Pd3LaS4 (Pm-3n), neutral S-site vacancy | DFT-r2SCAN | net magnetic moment of the vacancy supercell relative to the pristine supercell 0.00 μB